Calculated properties

crystal, symmetry, method, remark, result
Sr2AgSn, #123, r²SCAN, -, Sr 4d PDOS at E_F (states/eV/Sr atom) 0.39; Ag 4d PDOS at E_F (states/eV/Ag atom) 0.013; Sn 5s PDOS at E_F (states/eV/Sn atom) 0.034; Sn 5p PDOS at E_F (states/eV/Sn atom) 0.42
La4ZnGa2, R-3m, r²SCAN, -, unscreened free-electron (Drude) plasma energy 2.51 eV; lowest plasmon energy 11.70 eV; plasmonic quality factor −ε_1/ε_2 at 633 nm 0.16; fraction of incident sunlight absorbed by an opaque specimen 41 %; daylight transmittance of a 10 nm film 24 %; hyperbolic bandwidth 0.00 eV
CaPtAs, #187, r²SCAN, -, colour parameter L* 77; CIELAB red-green coordinate a* -4; colour coordinate b* 24; CIELAB chroma 24
Ba2PN3, Cmcm, r²SCAN, -, density-of-states mass of conduction electrons 0.93 m0; conduction-band effective DOS at 300 K 2.2e+19 cm^-3; energy distance from the lowest conduction band to the next 0.01 eV; effective mass of a hole (m*_h) 1.3 m0; m_h* (DOS) 3.2 m0; hole effective density of states (Nv) at 300 K 1.4e+20 cm^-3
Ga5Al7, #12, r²SCAN, -, unscreened free-electron (Drude) plasma energy 10.33 eV; lowest principal unscreened plasma frequency 10.03 eV; lowest plasmon energy 14.80 eV; plasmonic quality factor −ε_1/ε_2 at 633 nm 4.1; fraction of incident sunlight absorbed by an opaque specimen 6 %; daylight transmittance of a 10 nm film 8 %
MgPd6In8, #148, r²SCAN, -, shear modulus 43.4 GPa; Young modulus 114 GPa; Poisson ratio 0.32; density ρ 8.86 g/cm³; modulus of hydrostatic compression 102 GPa; universal anisotropy index (5G_V/G_R + K_V/K_R − 6) 0.19
TeAt, #12, r²SCAN+rVV10, -, Te–At nearest-neighbor distance 2.88 Å; Te–Te nearest-neighbor distance 2.93 Å
Pd3Te4, #166, r²SCAN+rVV10, -, "plasma frequency ω_p 5.09 eV; square root of the mean-square Fermi velocity 7.93 ×10⁵ m/s; electrical resistivity times electron MFP 15.6 ×10⁻¹⁶ Ω m²; lowest Drude plasma frequency 3.95 eV; ω_p,max 5.57 eV; best-axis ρλ 13.2 ×10⁻¹⁶ Ω m²"
Cs4SrU3O12, #229, r²SCAN, -, number of 5p electrons per cesium atom in filled states 5.9; occupied Cs 5p band center relative to the valence band maximum -6.42 eV; number of 6d electrons per uranium atom in filled states 1.7; occupied U 6d band center relative to the valence band maximum -3.03 eV; number of 5f electrons per uranium atom in filled states 2.5; occupied U 5f band center relative to the valence band maximum -1.80 eV
Y3W2N6, #139, r²SCAN, -, reflectance at 450 nm 31 %; reflectance at 550 nm 21 %; reflectance at 633 nm 17 %; reflectance at 650 nm 17 %
EuAu2GeSi, #107, HSE, -, computed energy gap 0.00 eV
Sr2Mg2Zn, C2/c, r²SCAN, "metallic, and in good metals electrons carry most of the heat", B/G ratio 2.15; v_l 3.67 km s⁻¹; transverse acoustic velocity 1.96 km s⁻¹; average sound velocity 2.19 km s⁻¹; Θ_D 207 K; minimum phonon thermal conductivity 0.42 W m-1 K-1
Ca2AlMoO5, #9, r²SCAN+U, -, Al–O nearest-neighbor distance 1.75 Å; Mo–O nearest-neighbor distance 2.08 Å; Ca–O nearest-neighbor distance 2.26 Å
Li2ZrBr6, #162, r²SCAN + SOC, -, SOC-corrected r2SCAN band gap 2.92 eV
Co2NiIr, P2/m, r²SCAN, -, nickel site moment 0.66 μB; iridium site moment 0.60 μB
Ca2NbPt3Ge4, #115, r²SCAN, -, reflectance at 450 nm 50 %; reflectance at 550 nm 56 %; reflectance at 633 nm 53 %; reflectance at 650 nm 54 %
K3CaV2O8, #12, r²SCAN, -, energy above hull (E_hull) 50 meV atom⁻¹; cohesive energy E_c 5.14 eV atom⁻¹; density ρ 2.87 g/cm³
Ti6RhPt5, #12, r²SCAN, -, computed E_g^SOC 0.00 eV
C12H9Cl2CuN3S, #9, r²SCAN+rVV10, -, N–H nearest-neighbor distance 1.02 Å; C–H nearest-neighbor distance 1.08 Å; C–N nearest-neighbor distance 1.31 Å; C–C nearest-neighbor distance 1.38 Å; N–S nearest-neighbor distance 1.71 Å; Cu–N nearest-neighbor distance 1.98 Å
CeY2Pb7, #65, r²SCAN, -, Pb–Pb nearest-neighbor distance 3.22 Å; Y–Pb nearest-neighbor distance 3.30 Å; Ce–Pb nearest-neighbor distance 3.33 Å
YScS3, #62, r²SCAN, -, hole eff. mass (a direction) 0.40 m0; hole effective mass along [001] 0.78 m0; effective hole mass parallel to b 0.84 m0
La4GeS3, #139, r²SCAN+rVV10, -, bulk elastic modulus 78 GPa
Ba2NiPd3Sn4, #115, r²SCAN, -, reflectance at 450 nm 41 %; reflectance at 550 nm 57 %; reflectance at 633 nm 60 %; reflectance at 650 nm 62 %
C12H16CuN2O8, #2, HSE, -, computed energy gap 4.31 eV